OH-terminated α-cristobalite SiO$_2$(101) bearing 4.9 single Si–OH groups per square nanometer, surface O atom (bonded to Si, and to Mo of the adsorbate; 0.3 Å below the adsorbate-free surface's top heavy atom) beside the adsorbed product of the step O-MoCl4* + AlMe3 → O-MoMeCl3* + AlMe2Cl (earlier: MoCl5 binds at O-H and loses Cl as HCl), 0.61 nm⁻² coverage; r2SCAN on r2SCAN+rVV10 geometries (remark: the product may have lower forms); ground-state partial charge on O from Bader analysis -1.25 e; Bader charge of O with the core hole (hole charge included) -0.78 e
monoclinic ZrO$_2$, Ge–F defect pair (Ge$_\text{Zr}$–F$_\text{O}$), defect charge -1, O site with CN = 3, host d(O–Zr) = 2.05–2.16 Å; r²SCAN; net Bader charge of one oxygen atom located 2.2 Å from the centre of the defect -1.30 e; net Bader charge of one oxygen atom located 2.3 Å from the centre of the defect -1.31 e; net Bader charge of one oxygen atom located 2.5 Å from the centre of the defect -1.31 e; net Bader charge of one zirconium atom located 2.9 Å from the centre of the defect 2.67 e; net Bader charge of one oxygen atom located 2.9 Å from the centre of the defect -1.33 e; net Bader charge of one oxygen atom located 3.0 Å from the centre of the defect -1.32 e
rutile GeO$_2$ [#136], substitutional F impurity at the O site (F$_\text{O}$), in the q = +1 charge state; r²SCAN; net Bader charge of one oxygen atom located 3.2 Å from the centre of the defect -1.29 e; average Bader charge of 2 O atoms 3.8 Å from the defect center -1.29 e; net Bader charge of one oxygen atom located 3.9 Å from the centre of the defect -1.30 e
adsorbate-free (111) surface of CoSi$_2$ with Si/Co/Si as its top three atomic layers, O atom (in CO; bonded to C) of reacted Co(CO)3(NO) (split into C2CoNO3 (on Co and Si) and CO (on Co)), 0.91 nm⁻² coverage; r2SCAN on r2SCAN+rVV10 geometries (remark: other products may be lower); ground-state partial charge on O from Bader analysis -1.15 e; Bader charge of O with the core hole (hole charge included) -0.72 e; change in adsorbate Bader electron population from the ground state to the core-hole state (overestimates electron transfer) 0.97
ordered Hf$_{0.5}$Zr$_{0.5}$O$_2$ [#7], substitutional Rh impurity at the Hf site (Rh$_\text{Hf}$), polar orthorhombic phase, Hf and Zr in alternate (001) planes, charge -3, atom: O with 1 Rh at 2.07 Å, 1 Hf at 2.08 Å and 2 Zr at 2.10 to 2.26 Å, 2.1 Å from the defect; r²SCAN; ground-state q$_{Bader}$(O) -1.25 e; change in O Bader charge relative to the perfect crystal 0.09 e
InGaZnO$_4$ [#10], F at an interstitial site (F$_\text{i}$), -1 charge state, Ga and Zn arranged in ordered rows; r²SCAN; average Bader charge of 3 O atoms 4.9 Å from the defect center -1.31 e
Ru(0001)-p(2×2)-O (θ = 1/4, hcp sites), surface O atom (bonded to 3 Ru, and to Al of the adsorbate; 0.1 Å above the adsorbate-free surface's top heavy atom) beside intact adsorbed AlMe3, 0.99 nm⁻² coverage; r2SCAN on r2SCAN+rVV10 geometries (remark: partly dissociated, with a bond stretched by over 18%; at best metastable, as a reacted form is lower); ground-state partial charge on O from Bader analysis -1.14 e; Bader charge of O with the core hole (hole charge included) -0.80 e
amorphous Al2O3 between TiN(001) electrodes, O atom (bonded to 3 Al at 1.80 to 2.02 Å and 1 Ti at 2.10 Å; 2.0 Å into the amorphous Al2O3 from the electrode's outer plane) in a stack; r²SCAN (remark: one small model of the interface; the stack has a lower, rebuilt form); Bader partial charge q of oxygen (ground state) -1.67 e; electron gain on the core-hole atom in bands within about 1 eV of the Fermi level 0.00